DFT results

Calculations on BiPd5Mg4 [P4/mmm] with r2SCAN yield an intraband plasma frequency of 5.58 eV, an rms electron group velocity at EF of 7.47 ×10⁵ m/s, a figure of merit ρ0λ of 12.7 ×10⁻¹⁶ Ω m², a minimum plasma frequency of 4.70 eV, a Drude plasma energy (maximum over directions) of 5.98 eV and a ρλ product along the best axis of 10.9 ×10⁻¹⁶ Ω m². With r2SCAN, we obtain for Co2LaBP [I4mm] an intraband plasma frequency of 3.04 eV, an rms electron group velocity at EF of 2.66 ×10⁵ m/s, a figure of merit ρ0λ of 15.5 ×10⁻¹⁶ Ω m², a minimum plasma frequency of 2.73 eV, a Drude plasma energy (maximum over directions) of 3.57 eV and a ρλ product along the best axis of 12.1 ×10⁻¹⁶ Ω m². Calculations on Ga4ZnPt2 [R-3m] with r2SCAN yield an intraband plasma frequency of 6.32 eV, an rms electron group velocity at EF of 7.90 ×10⁵ m/s, a figure of merit ρ0λ of 10.8 ×10⁻¹⁶ Ω m², a minimum plasma frequency of 4.12 eV, a Drude plasma energy (maximum over directions) of 7.17 eV and a ρλ product along the best axis of 8.69 ×10⁻¹⁶ Ω m². Calculations on AuRh6Sc5 [Immm] with r2SCAN yield an intraband plasma frequency of 3.99 eV, an rms electron group velocity at EF of 5.51 ×10⁵ m/s, a figure of merit ρ0λ of 18.4 ×10⁻¹⁶ Ω m², a minimum plasma frequency of 3.69 eV, a Drude plasma energy (maximum over directions) of 4.15 eV and a ρλ product along the best axis of 16.3 ×10⁻¹⁶ Ω m². Calculations on Bi2Pd2Te [Cmc21] with r2SCAN yield an intraband plasma frequency of 3.70 eV, an rms electron group velocity at EF of 5.68 ×10⁵ m/s, a figure of merit ρ0λ of 21.5 ×10⁻¹⁶ Ω m², a minimum plasma frequency of 2.57 eV, a Drude plasma energy (maximum over directions) of 4.28 eV and a ρλ product along the best axis of 16.2 ×10⁻¹⁶ Ω m². With r2SCAN, we obtain for Zr6P2S [C2/m] an intraband plasma frequency of 2.82 eV, an rms electron group velocity at EF of 2.88 ×10⁵ m/s, a figure of merit ρ0λ of 18.9 ×10⁻¹⁶ Ω m², a minimum plasma frequency of 2.53 eV, a Drude plasma energy (maximum over directions) of 3.11 eV and a ρλ product along the best axis of 15.6 ×10⁻¹⁶ Ω m². Calculations on Sc2Y [R-3m] with r2SCAN yield an intraband plasma frequency of 2.45 eV, an rms electron group velocity at EF of 2.80 ×10⁵ m/s, a figure of merit ρ0λ of 23.3 ×10⁻¹⁶ Ω m², a minimum plasma frequency of 1.37 eV, a Drude plasma energy (maximum over directions) of 2.84 eV and a ρλ product along the best axis of 17.4 ×10⁻¹⁶ Ω m². With r²SCAN+rVV10, we obtain for Ag2Cs3Br6 [I4/mmm] an intraband plasma frequency of 1.91 eV, an rms electron group velocity at EF of 6.03 ×10⁵ m/s, a figure of merit ρ0λ of 81.8 ×10⁻¹⁶ Ω m², a minimum plasma frequency of 0.02 eV, a Drude plasma energy (maximum over directions) of 2.33 eV and a ρλ product along the best axis of 54.6 ×10⁻¹⁶ Ω m². Calculations on CuLa6Se5 [C2/m] with r²SCAN+rVV10 yield an intraband plasma frequency of 2.08 eV, an rms electron group velocity at EF of 2.88 ×10⁵ m/s, a figure of merit ρ0λ of 35.9 ×10⁻¹⁶ Ω m², a minimum plasma frequency of 1.91 eV, a Drude plasma energy (maximum over directions) of 2.24 eV and a ρλ product along the best axis of 31.0 ×10⁻¹⁶ Ω m². With r2SCAN, we obtain for CaAu2GaAl [P4/nmm] an intraband plasma frequency of 5.30 eV, an rms electron group velocity at EF of 7.64 ×10⁵ m/s, a figure of merit ρ0λ of 13.8 ×10⁻¹⁶ Ω m², a minimum plasma frequency of 2.68 eV, a Drude plasma energy (maximum over directions) of 6.21 eV and a ρλ product along the best axis of 10.1 ×10⁻¹⁶ Ω m². Calculations on PdRh9Cr2 [P4/mmm] with r2SCAN yield an intraband plasma frequency of 6.13 eV, an rms electron group velocity at EF of 4.72 ×10⁵ m/s, a figure of merit ρ0λ of 6.61 ×10⁻¹⁶ Ω m², a minimum plasma frequency of 5.19 eV, a Drude plasma energy (maximum over directions) of 6.56 eV and a ρλ product along the best axis of 5.89 ×10⁻¹⁶ Ω m². Calculations on Zn8Ag3Y [P3m1] with r2SCAN yield an intraband plasma frequency of 3.91 eV, an rms electron group velocity at EF of 4.77 ×10⁵ m/s, a figure of merit ρ0λ of 17.1 ×10⁻¹⁶ Ω m², a minimum plasma frequency of 3.67 eV, a Drude plasma energy (maximum over directions) of 4.35 eV and a ρλ product along the best axis of 14.9 ×10⁻¹⁶ Ω m². With r2SCAN, we obtain for Al5Pd3Y2 [Cmc21] an intraband plasma frequency of 3.57 eV, an rms electron group velocity at EF of 4.77 ×10⁵ m/s, a figure of merit ρ0λ of 19.6 ×10⁻¹⁶ Ω m², a minimum plasma frequency of 1.69 eV, a Drude plasma energy (maximum over directions) of 5.15 eV and a ρλ product along the best axis of 9.75 ×10⁻¹⁶ Ω m². With r²SCAN+rVV10, we obtain for PtTaS5 [Cmcm] an intraband plasma frequency of 2.47 eV, an rms electron group velocity at EF of 4.79 ×10⁵ m/s, a figure of merit ρ0λ of 42.4 ×10⁻¹⁶ Ω m², a minimum plasma frequency of 0.51 eV, a Drude plasma energy (maximum over directions) of 3.27 eV and a ρλ product along the best axis of 25.5 ×10⁻¹⁶ Ω m². With r2SCAN, we obtain for Ni2VTi3 [Pmma] an intraband plasma frequency of 2.08 eV, an rms electron group velocity at EF of 1.64 ×10⁵ m/s, a figure of merit ρ0λ of 20.8 ×10⁻¹⁶ Ω m², a minimum plasma frequency of 1.82 eV, a Drude plasma energy (maximum over directions) of 2.35 eV and a ρλ product along the best axis of 16.3 ×10⁻¹⁶ Ω m². With r2SCAN, we obtain for YNi5As2 [Immm] an intraband plasma frequency of 3.23 eV, an rms electron group velocity at EF of 2.82 ×10⁵ m/s, a figure of merit ρ0λ of 15.6 ×10⁻¹⁶ Ω m², a minimum plasma frequency of 3.08 eV, a Drude plasma energy (maximum over directions) of 3.32 eV and a ρλ product along the best axis of 15.0 ×10⁻¹⁶ Ω m².